| formula | symmetry | system | method | remark | result |
|---|---|---|---|---|---|
| RhBaO6Br | P312, trigonal | - | r²SCAN | doubtful: two programs disagree under PBEsol | average distance from each atom to its closest neighbor 1.974 angstrom; average distance from the Br site to its 6 nearest neighbors 1.877 angstrom |
| In2Ga2N3As | P3m1 | +1.6% uniaxial strain along [0001], other dimensions held | r²SCAN | - | average distance from each atom to its closest neighbor 2.080 angstrom; minimum distance from N to its nearest neighbors 1.946 angstrom; maximum distance from N to its first-shell neighbors 2.199 angstrom |
| Al4HgAs4Se | R3m, rhombohedral | on the lattice of HgGa4As4Se | r²SCAN | - | average distance from each atom to its closest neighbor 2.455 angstrom; average distance from the Al site to its 4 nearest neighbors 2.462 angstrom |
| 4H-SiC | P63mc | +1.5% shear strain between [1-100] and [11-20] | HSE | - | average distance from each atom to its closest neighbor 1.875 angstrom; minimum distance from Si to its nearest neighbors 1.874 angstrom; maximum distance from Si to its first-shell neighbors 1.890 angstrom |
| ordered Sn0.5Ge1.5Pb3 | I-4m2, tetragonal | +3% biaxial strain in the (001) plane, other dimensions held | r²SCAN | - | average distance from each atom to its closest neighbor 2.861 angstrom; minimum distance from Sn to its nearest neighbors 2.953 angstrom; maximum distance from Sn to its first-shell neighbors 2.953 angstrom |
| Ca3In2O6 | I4/mmm | on the lattice of Sr3In2O6 | HSE | - | average distance from each atom to its closest neighbor 2.173 angstrom; mean distance between the Ca site and its first-shell neighbors 2.537 angstrom |
| ordered PbGe0.4Sn0.6 | Imm2, orthorhombic | +2% biaxial strain in the (010) plane, other dimensions held | r²SCAN | - | average distance from each atom to its closest neighbor 2.855 angstrom; minimum distance from Sn to its nearest neighbors 2.765 angstrom; maximum distance from Sn to its first-shell neighbors 2.952 angstrom |
| C2N2 | Pbca, orthorhombic | +2% biaxial strain in the (001) plane, other dimensions held | HSE06+D3 | - | average distance from each atom to its closest neighbor 1.153 angstrom; minimum distance from N to its nearest neighbors 1.153 angstrom; maximum distance from N to its first-shell neighbors 1.153 angstrom |
| CrCo2CuO4 | C2/m, monoclinic | +2.4% biaxial strain in the (001) plane, other dimensions held | GGA-PBEsol | - | average distance from each atom to its closest neighbor 1.921 angstrom; minimum distance from Cu to its nearest neighbors 1.925 angstrom; maximum distance from Cu to its first-shell neighbors 1.925 angstrom |
| Ga2SSe2 | P-3m1 | on the lattice of Sb2SSe2 | rev-vdW-DF2 | - | average distance from each atom to its closest neighbor 2.637 angstrom; average distance from the Ga site to its 6 nearest neighbors 2.717 angstrom |
| AlRuBi2O6 | R-3m, rhombohedral | on the lattice of Bi2RuFeO6 | r²SCAN | - | average distance from each atom to its closest neighbor 2.031 angstrom; average distance from the Al site to its 6 nearest neighbors 1.951 angstrom |
| Al5NiAgBa | C2/m, monoclinic | +1.5% uniaxial strain along [010], other dimensions held | r²SCAN | - | average distance from each atom to its closest neighbor 2.573 angstrom; minimum distance from Ni to its nearest neighbors 2.320 angstrom; maximum distance from Ni to its first-shell neighbors 2.514 angstrom |